Calculated properties

Q: What does RPBE//rev-vdW-DF2 give for SiH3SiHSiH3 on nickel-terminated δ-Ni2Si(100) (axes b < a < c) with a pre-existing silicon coverage of 13.4 atoms per nm² (simulation cell of 1.05 nm² in the surface plane) (remark: the same calculation in rev-vdW-DF2 missed its lab check on clean surfaces; the surface itself rearranges; a bond is so stretched that an adsorbate may be little more than its pieces; an adsorbed state may be short-lived; the clean surface was searched harder than the layer)?
A: The change in adsorption energy relative to the clean surface (positive = weaker binding) is 2.16 eV.

Q: What does optB88-vdW//rev-vdW-DF2 give for HCOO adsorbed on Rh(111) precovered with 1.3 hfac per nm² (1.57 nm² cell, hfac: hexafluoroacetylacetonate) (remark: the same calculation in rev-vdW-DF2 missed its lab check on clean surfaces; the clean surface's cell may differ in width)?
A: The change in adsorption energy relative to the clean surface (positive = weaker binding) is -0.14 eV.

Q: What does rev-vdW-DF2 give for CH3CHI adsorbed on Ru(0001) precovered with 1.9 chd per nm² (1.59 nm² cell, chd: 1,3-cyclohexadiene) (remark: this method missed its lab check on clean surfaces; an adsorbed state may be short-lived; the clean surface's cell may differ in width)?
A: The change in adsorption energy relative to the clean surface (positive = weaker binding) is 0.17 eV.

Task: estimate the rev-vdW-DF2 result for AlH3(N(CH3)3) adsorbed on Mo(110) precovered with 2.3 (Cp) per nm² (simulation cell of 1.75 nm² in the surface plane) (remark: this method missed its lab check on clean surfaces; it may split as it lands; an adsorbed state may be short-lived; the clean surface's cell may differ in width).
Answer: change in adsorption energy relative to the clean surface (positive = weaker binding) 0.27 eV

Q: What does optB88-vdW//rev-vdW-DF2 give for Ru(C6H6)(chd) adsorbed on Al-terminated RuAl(100) precovered with 1.9 CH3CH(CH2)CH3 per nm² (1.61 nm² cell, chd: 1,3-cyclohexadiene) (remark: the same calculation in rev-vdW-DF2 missed its lab check on clean surfaces; it binds differently on the clean surface)?
A: The change in adsorption energy relative to the clean surface (positive = weaker binding) is -0.23 eV.

Q: What does rev-vdW-DF2 give for SiH3N(CH3)2_ad on the NiSi(111) facet terminated by both Ni and Si and already bearing PF3 at a surface density of 2.6 nm⁻² (simulation cell of 1.16 nm² in the surface plane) (remark: this method missed its lab check on clean surfaces; the layer rearranges into a higher form than its reference, and a lower one may exist; an adsorbed state may be short-lived; it may split as it lands; it binds differently on the clean surface)?
A: The change in adsorption energy relative to the clean surface (positive = weaker binding) is 0.02 eV.

Task: estimate the r2SCAN+rVV10//rev-vdW-DF2 result for AlH3(N(CH3)3) adsorbed on Al/Co-terminated CoAl(110) precovered with 14.3 Al per nm² (0.91 nm² cell) (remark: the same calculation in rev-vdW-DF2 missed its lab check on clean surfaces; it may split as it lands; the slab's lower magnetic state isn't used).
Answer: change in adsorption energy relative to the clean surface (positive = weaker binding) 2.06 eV

Q: What does r2SCAN+rVV10//rev-vdW-DF2 give for SiH3CH3 adsorbed on Si-terminated NbSi2(10-12) precovered with 9.1 Cl per nm² (1.53 nm² cell) (remark: the same calculation in rev-vdW-DF2 missed its lab check on clean surfaces; the surface itself rearranges; an adsorbed state may be short-lived; the layer has a lower arrangement that the search missed; the search may have missed a lower arrangement of the layer; may include a further rebuilding of the surface; it binds differently on the clean surface)?
A: The change in adsorption energy relative to the clean surface (positive = weaker binding) is 0.59 eV.

Q: What does r2SCAN+rVV10//rev-vdW-DF2 give for Ti(CH3)Cl3 adsorbed on Al-terminated Al3Ti(110) precovered with 17.1 Al per nm² (1.4 nm² cell) (remark: the same calculation in rev-vdW-DF2 missed its lab check on clean surfaces; the clean surface was searched harder than the layer; it binds differently on the clean surface)?
A: The change in adsorption energy relative to the clean surface (positive = weaker binding) is 1.91 eV.

Q: What does r2SCAN+rVV10//rev-vdW-DF2 give for the RhF6 adsorbate on the Al/Rh-terminated RhAl(110) slab with a pre-existing Rh adlayer of 15.8 atoms nm⁻² (simulation cell of 1.01 nm² in the surface plane) (remark: the same calculation in rev-vdW-DF2 missed its lab check on clean surfaces; the surface itself rearranges; may include the slab's own magnetism; the program warned about an electronic state; an adsorbed state may be short-lived; it may split as it lands; the clean surface was searched harder than the layer)?
A: The change in adsorption energy relative to the clean surface (positive = weaker binding) is 0.88 eV.

Q: What does RPBE//rev-vdW-DF2 give for MoO2Br2* on Si-terminated Mo3Si(110) precovered by CH3* at 7.4 nm⁻² (simulation cell of 1.35 nm² in the surface plane) (remark: the same calculation in rev-vdW-DF2 missed its lab check on clean surfaces; the surface itself rearranges; the layer rearranges into a higher form than its reference, and a lower one may exist; it may split as it lands; the layer has a lower arrangement that the search missed)?
A: The change in adsorption energy relative to the clean surface (positive = weaker binding) is 3.95 eV.

Task: estimate the optB88-vdW//rev-vdW-DF2 result for WOCl3(ads) on Si-terminated t-WSi2(112) with preadsorbed Si (14.5 nm⁻²) (simulation cell of 1.24 nm² in the surface plane) (remark: the same calculation in rev-vdW-DF2 missed its lab check on clean surfaces; the surface itself rearranges; the layer rearranges into a lower form than its reference; an adsorbed state may be short-lived; the search may have missed a lower arrangement of the layer).
Answer: change in adsorption energy relative to the clean surface (positive = weaker binding) 0.41 eV

Task: estimate the optB88-vdW//rev-vdW-DF2 result for SiH3CH3 adsorption on the Ru/Si-terminated CsCl-type RuSi(110) surface bearing 13.4 O per nm² (simulation cell of 0.97 nm² in the surface plane) (remark: the same calculation in rev-vdW-DF2 missed its lab check on clean surfaces; the surface itself rearranges; the layer rearranges into a lower form than its reference; it may split as it lands; may include a further rebuilding of the surface; it binds differently on the clean surface).
Answer: change in adsorption energy relative to the clean surface (positive = weaker binding) 1.08 eV

Task: estimate the rev-vdW-DF2 result for SiH(CH3)3 adsorbed on Ir(111) precovered with 7.8 Si per nm² (1.03 nm² cell) (remark: this method missed its lab check on clean surfaces; it may split as it lands).
Answer: change in adsorption energy relative to the clean surface (positive = weaker binding) 0.04 eV

Q: What does RPBE//rev-vdW-DF2 give for SiH2I2 adsorbed on Co/Si-terminated CoSi(100) precovered with 1.9 (EtCp) per nm² (1.56 nm² cell) (remark: the same calculation in rev-vdW-DF2 missed its lab check on clean surfaces; it may split as it lands; an adsorbate has partly split; an adsorbed state may be short-lived; the clean surface's cell may differ in width)?
A: The change in adsorption energy relative to the clean surface (positive = weaker binding) is 0.29 eV.

Task: estimate the r2SCAN+rVV10//rev-vdW-DF2 result for SiHI2 on the Si-terminated (111) facet of TiSi2 (C54 structure) after preadsorption of 1.7 C6H6 per nm² (simulation cell of 1.82 nm² in the surface plane) (remark: the same calculation in rev-vdW-DF2 missed its lab check on clean surfaces; the clean surface's cell may differ in width).
Answer: change in adsorption energy relative to the clean surface (positive = weaker binding) -0.27 eV

Task: estimate the r2SCAN+rVV10//rev-vdW-DF2 result for MoH2Cp2 adsorbed on Si-terminated tetragonal MoSi2(112) precovered with 3.6 N(CH3)2 per nm² (simulation cell of 1.65 nm² in the surface plane) (remark: the same calculation in rev-vdW-DF2 missed its lab check on clean surfaces; an adsorbed state may be short-lived; it binds differently on the clean surface).
Answer: change in adsorption energy relative to the clean surface (positive = weaker binding) 0.75 eV

Task: estimate the r2SCAN+rVV10//rev-vdW-DF2 result for AlH(CH3)2 adsorbed on Al/Ni-terminated NiAl(110) precovered with 1.2 iPr-dad per nm² (1.64 nm² cell, iPr-dad: 1,4-diisopropyl-1,4-diazabutadiene) (remark: the same calculation in rev-vdW-DF2 missed its lab check on clean surfaces; the clean surface's cell may differ in width).
Answer: change in adsorption energy relative to the clean surface (positive = weaker binding) -0.04 eV

Task: estimate the r2SCAN+rVV10//rev-vdW-DF2 result for acac adsorbed on Al-terminated θ-CuAl2(001) precovered with 10.9 Al per nm² (1.83 nm² cell, acac: acetylacetonate) (remark: the same calculation in rev-vdW-DF2 missed its lab check on clean surfaces; the surface itself rearranges; the layer rearranges into a higher form than its reference, and a lower one may exist; the clean surface's cell may differ in width).
Answer: change in adsorption energy relative to the clean surface (positive = weaker binding) 0.34 eV

Q: What does rev-vdW-DF2 give for SiH2CH3* on Si-terminated CoSi2(111) at a preadsorbed EtCp coverage of 3.4 nm⁻² (simulation cell of 1.49 nm² in the surface plane) (remark: this method missed its lab check on clean surfaces; the layer has a lower arrangement that the search missed; the clean surface's cell may differ in width)?
A: The change in adsorption energy relative to the clean surface (positive = weaker binding) is 0.42 eV.

Q: What does RPBE//rev-vdW-DF2 give for SiH2I adsorbed on silicon-terminated IrSi(011) (lattice axes b < a < c) with a precoverage of 7.6 Si per nm² (simulation cell of 1.57 nm² in the surface plane) (remark: the same calculation in rev-vdW-DF2 missed its lab check on clean surfaces; an adsorbed state may be short-lived)?
A: The change in adsorption energy relative to the clean surface (positive = weaker binding) is 0.88 eV.